According to RPBE//rev-vdW-DF2, the reaction Ru(dmbd)(CO)3* → Ru(CH3C(CH)C(CH2)CH3)(CO)3* + H* on Ru(10-11) (dmbd: 2,3-dimethylbutadiene) (remark: it probably has a faster way to split) has an intrinsic activation energy of the surface step, from the adsorbed reactant of 0.31 eV and a TS energy vs. gas-phase reactant of -1.17 eV.
According to RPBE, B interstitial solute at the (111) TB in MnP-type NiSi (one solute per 1.14 nm² of boundary area) (remark: not checked against measurements; the cut leaves faces that lie above the crystal's plain ones) has a solute-induced change in the work of separation per solute atom in the Rice-Wang model, lowest-energy site on either fracture surface (negative = embrittling) of -0.39 eV.
At the PBE0-D3(BJ)//ωB97X-D3(BJ) level, the gas-phase dissociative ionization e⁻ + FeCp(OH) → FeCp + OH⁺ + 2 e⁻ (remark: not checked against measurements; a ground state's spin is unsure) shows a thermochemical reaction threshold ΔE(0 K) of 17.33 eV.
According to HSE06 (partly with r²SCAN force constants) + T-matrix and Boltzmann transport, a Li-for-Ga substitution (LiGa) in alpha-GaN (BTE-RTA, T = 300 K, q = -2, n<sub>def</sub> = 1e20 cm⁻³, carrier-phonon scattering not included) (remark: the same calculation in r2SCAN missed its lab check on dopants that give free carriers; the defect's scattering is probably a little low) has a vibrational frequency below which modes carry 50% of the phonon heat flux of 2.2 THz and a phonon mean free path (MFP) at which cumulative κ reaches 50% of the total of 820 nm.
According to r²SCAN+rVV10, tetragonal (P42/nmc) ZrO2 with Sc on 6.25% of the cation sites and F on 3.12% of the anion sites (stress-free, one quasi-random Zr30Sc2O62F2 cell) has a mass density of 5.958 g/cm3 and an effective polar optical phonon frequency of 206 cm^-1.
At the ωB97M-V//ωB97X-D3(BJ) level, formation of the SiH<sub>3</sub>⁻ fragment ion from gas-phase GeH<sub>3</sub>(SiH<sub>3</sub>)⁻ by neutral loss of GeH<sub>3</sub> (remark: not checked against measurements; the ion is at best metastable) shows a 0 K dissociation energy of 1.23 eV.
According to optB88-vdW//rev-vdW-DF2, surface decomposition of Rh(PF<sub>3</sub>)* to Rh* + PF<sub>3</sub>* over Rh(211) (remark: this method puts whole depositions too far uphill) has a Δ<sub>r</sub>E for separately adsorbed species of -0.06 eV.
According to HSE06 on r²SCAN geometries, an In atom (neighbours O at 2.01, 2.07, 2.11 and 2.14 Å; nearest metal In at 3.14 Å; 2.53 Å from the defect) at an O vacancy (charge +1; the missing O was bonded to 3 In and 1 Zn; nearest metals In at 2.1 Å, In at 2.5 Å, Zn at 2.6 Å, In at 2.9 Å and Zn at 3.4 Å) in amorphous In-Zn oxide (In:Zn = 1:1) (remark: a learned potential made the glass; it may ionize in a larger cell; this form is never the stable one in HSE06) has a s-projected atomic spin population (PAW sphere) of 0.010 electrons, an on-site p spin magnetisation within the PAW radius of 0.007 electrons and an on-site d spin population (PAW sphere) of 0.005 electrons.
At the r²SCAN+rVV10 level, the reaction MoCl5 → MoCl4* + Cl* (dissociative adsorption) on clean (110) surface of Cu (surface cell area 1.08 nm²) shows a transition-state interatomic distance of the Mo–Cl bond broken in the reaction of 4.21 Å and a lower-bound estimate of the transition structure's imaginary frequency of 28 cm^-1.
At the r²SCAN+rVV10 level, wurtzite AlN with In on 4.17% of the cation sites and Lu on 4.17% of the cation sites (stress-free, one quasi-random Al44In2Lu2N48 cell) shows a mean BEC of Al perpendicular to c of 2.55 e, a mean transverse (Born) effective charge Z*<sub>T</sub> of Al for displacement and polarization along c of 2.70 e, a mean BEC of In perpendicular to c of 2.63 e, a mean transverse (Born) effective charge Z*<sub>T</sub> of In for displacement and polarization along c of 2.79 e, a mean BEC of Lu perpendicular to c of 2.78 e and a mean transverse (Born) effective charge Z*<sub>T</sub> of Lu for displacement and polarization along c of 3.13 e.
At the B2GP-PLYP-D3(BJ)//ωB97X-D3(BJ) level, the gas-phase dissociative electron attachment e⁻ + ZrCp2Me2 → ZrCpMe2 + Cp⁻ (remark: not checked against measurements) shows a thermochemical reaction threshold ΔE(0 K) of 2.72 eV.
According to r2SCAN, Au substituting for Si at the Σ5 (001) twist grain boundary in diamond-cubic Si (charge 0, one solute atom per 1.48 nm²) (remark: not checked against measurements) has a segregation energy at the most stable site, relative to a substitutional site in bulk Si (negative = favorable segregation) of -0.95 eV.
According to rev-vdW-DF2, As in place of one Co atom 3.8 Å below the Si-terminated CoSi2(111) surface has a height of the arsenic atom over the uppermost atoms of the pristine surface of -3.59 Å, an off-site displacement of As of 0.19 Å, an As–Si nearest-neighbour distance of 2.54 Å, a q<sub>Bader</sub>(As) of -1.00 e and a maximum host-atom displacement Δr<sub>max</sub> of 0.54 Å.
At the r²SCAN+rVV10//rev-vdW-DF2 level, I2 surface species on an Al<sub>3</sub>Ta(110) slab with aluminum termination (remark: the same calculation in rev-vdW-DF2 missed its lab check; some starts fell apart, so it may be short-lived) shows an adsorption energy (negative values indicate binding) of -1.51 eV and a formation energy with HI(g) and H<sub>2</sub>(g) as reference states of -1.42 eV.
According to PBEsol on rescaled r²SCAN geometries, a free-standing 0.41 nm thick (010) film of TiSi2 (space group Fddd) (with a the shortest axis and c the longest, 6 atomic layers, both faces Si-terminated and cut 0.72 Å above the next Ti layer) (remark: this method missed its lab check on elements' work functions; partly reconstructed from the ideal cut) has a WF of 4.46 eV.
According to LDA, wz-GaN:Ca,Si with 16.7% Ca and 16.7% Si as percentages of all cation sites ((0001) film, equibiaxial strain -2%, one SQS realization (Ga<sub>32</sub>Ca<sub>8</sub>Si<sub>8</sub>N<sub>48</sub>), single polarization domain) (remark: not checked against measurements) has a piezoelectric stress constant e31 of -0.65 C m⁻², a piezoelectric stress constant e15 of -0.48 C m⁻² and an effective piezoelectric stress coefficient e<sub>31</sub>,f of a clamped film of -0.83 C m⁻².
According to r2SCAN, an O atom (bonded to 2 In and 1 Ga at 1.92 to 2.23 Å) in amorphous In-Ga-Zn oxide (In:Ga:Zn = 10:1:1) (defect-free, quenched sample 3) (remark: such values missed their lab check; a learned potential made the glass) has a ¹⁷O quadrupolar coupling constant C_Q of 5.10 MHz and a quadrupolar asymmetry of 0.54.
According to ωB97M-V//r²SCAN+rVV10, the reaction GaCl3 → GaCl2* + Cl* on amorphous Al<sub>2</sub>O<sub>3</sub> film surface with an areal OH density of 7.2/nm² (1.11 nm² surface unit cell) (remark: r2SCAN+rVV10 missed its lab check on barriers; a higher saddle may lie on the way; includes a surface proton's move; one patch of a glass that a learned potential made; other bonds change too; the slab has a lower form) has a surface reaction barrier starting from the adsorbed state of 0.39 eV.
At the r²SCAN+rVV10 level, a top Al atom (originally bonded to 5 F) carrying 2 NH3 on α-AlF3(01-12) at its fivefold site (1.92 nm² cell) (remark: a state may be metastable) shows an atomic charge of Al from Bader analysis of 2.62 e, a total Bader charge on the ligands of 0.07 e, an outward movement of the Al atom of 0.21 Å, a shortest Al–surface bond length of 1.77 Å and a remaining surface coordination of the Al atom, ligands excluded of 4.
According to PBEsol, polar orthorhombic (Pca21) ZrO<sub>2</sub> with Ge on 3.12% of the cation sites (σ = 0, single SQS configuration, Zr<sub>31</sub>GeO<sub>64</sub>) (remark: not checked against measurements) has a calculated energy gap (counting any defect levels) of 3.71 eV.
At the RPBE//r²SCAN+rVV10 level, the reaction Zn* + 2 Cl* + HCOOH(g) → Zn vacancy + ZnCl(HCOO)(g) + HCl(g) at a top Zn atom (originally bonded to 4 Cl) on δ-phase ZnCl<sub>2</sub>(100) (surface unit cell of 1.82 nm²) (remark: r2SCAN+rVV10 missed its lab check on which materials etch) shows a ΔE<sub>rxn</sub> per atom removed (overall reaction) of 1.74 eV.
According to RPBE on r²SCAN geometries, the intrinsic SF on (111) in Ag (space group Fm-3m) (ε<sub>xx</sub> = ε<sub>yy</sub> = +2%, with x and y in the plane) (remark: not checked against measurements) has a planar fault energy of 16.1 mJ/m².
At the r2SCAN level, an unsupported Ø 0.44 nm nanowire with [100] axial orientation, made of W (space group Im-3m) (3 atoms/cell) (remark: magnetic here, unlike the bulk, perhaps spuriously) shows a largest local magnetic moment on any atom of 0.21 μB, a minimum local magnetic moment (negative if antiparallel to the largest) of -0.04 μB and a sum of local magnetic moments per 3-atom cell of 0.13 μB.
At the r²SCAN+rVV10 level, a Mo adatom on Pd(111) (remark: this method missed its lab check on metal adatoms; functionals disagree on its spin; the slab's magnetism may be an artefact) shows an E<sub>ads</sub> (vs. isolated atom, negative = bound) of -3.509 eV.
According to HSE06 on r²SCAN geometries, a Zn atom (bonded to 4 O; 3.11 Å from the defect) at interstitial H (charge +1; as a hydroxyl; nearest metals In at 2.5 Å, Zn at 2.7 Å, In at 2.8 Å, Ga at 2.9 Å and In at 3.1 Å) in amorphous InGaZnO_x (In/Ga/Zn molar ratio 2/1/2) (remark: such values missed their lab check; a learned potential made the glass) has a ⁶⁷Zn quadrupole coupling constant (C_Q) of -10.2 MHz.
At the r²SCAN+rVV10 level, the reaction O-Si(nPr)Cl2* + H → O-Si(nPr)Cl* + HCl (ligand's removal by a hydrogen atom; following O-H* + Si(nPr)Cl3 → O-Si(nPr)Cl2* + HCl; the grafted Si is bonded to one O of the surface) on α-cristobalite SiO2(101) with 4.9 single silanols per nm² (1.63 nm² cell) (remark: not checked against measurements) shows a barrier height referenced to the adsorbed state of 0.64 eV, a TS energy vs. separated reactants of 0.60 eV, an activation energy of the reverse reaction starting from the adsorbed products of 0.51 eV and a ΔE‡_overall, largest rise from any state to a subsequent one, desorption step included of 0.64 eV.
At the HSE06 on r²SCAN geometries level, a Ga atom (bonded to 4 O; 3.33 Å from the defect) at interstitial H (charge -1; as H on metal; nearest metals In at 1.8 Å, Ga at 2.7 Å, In at 2.9 Å, Ga at 3.3 Å and Ga at 3.7 Å) in amorphous In-Ga-Zn oxide (In:Ga:Zn = 2:2:1) (remark: such values missed their lab check; a learned potential made the glass; usually not the lowest form at this charge; includes a lasting rearrangement of the glass) shows a nuclear quadrupole coupling constant C_Q of ⁷¹Ga of 14.0 MHz.
According to ωB97M-V//ωB97X-D3(BJ), the gas-phase dissociative ionization e⁻ + BCl2(OH) → BCl(OH)⁺ + Cl + 2 e⁻ (remark: not checked against measurements) has a thermochemical reaction threshold ΔE(0 K) of 12.14 eV.
At the PBEsol ΔSCF on r²SCAN+rVV10 geometries level, a surface Ir atom (bonded to 9 Ir, and to Cl of the adsorbate; 1.2 Å below the adsorbate-free surface's top heavy atom; one of 2 alike) beside intact adsorbed MoO2Cl2 on Ir(111)-(2×2)-O (θ = 1/4, fcc sites) (areal coverage of 0.98 per square nanometer) (remark: its lab check passed, but had no case like this; a bond of the surface opens) shows an Ir 4f7/2 core-level binding energy relative to E<sub>F</sub> (calibrated against one experimental peak) of 60.48 eV and an Ir 4f7/2 chemical shift referenced to the substrate's own Ir 4f7/2 line of -0.33 eV.
According to DLPNO-CCSD(T)/CBS//B3LYP-D4 plus ωB97M-V/SMD solvation, the aqueous cleavage of the Al-O bond of [Al(OH)(H2O)4-OH2]²⁺ by water (H₂O/H₂O exchange in pure water, 3 explicit waters in addition to the reactants) (remark: this method missed its lab check; continuum solvation is poor at so high a charge) has a free energy of the pre-reaction complex with respect to the isolated reactants at 25 °C of -12.3 kJ/mol, a free energy change from the separate reactants to the Al-O bond-breaking transition state at 25 °C of 16.8 kJ/mol and a ΔG(separated reactants → product complex) at 25 °C of -14.5 kJ/mol.
At the r²SCAN+rVV10 level, the etch step *Ti + *F → TiF(g) (the Ti is an adatom, and takes F from the terrace) on Ti(0001) with 0.8 F per nm² on its terrace (1.19 nm² cell) (remark: r2SCAN+rVV10's magnetism here may be an artefact) shows a zero-point-energy contribution to the activation barrier of -0.01 eV.
According to r²SCAN+rVV10, the reaction NH2* + BuSH → SBu* + NH3 (BuSH = butanethiol) on monoclinic HfO<sub>2</sub>(001) after amination to coverages of 3.8 nm⁻² bridging NH<sub>2</sub> and 3.8 nm⁻² bridging OH (1.06 nm² surface unit cell) (remark: the slab has a lower form) has a Bader partial charge on the reacting N atom in the transition-state structure of -1.28 e, a Bader partial charge on the reacting S atom in the transition-state structure of -0.46 e and a Bader partial charge on the reacting H atom in the transition-state structure of 0.32 e.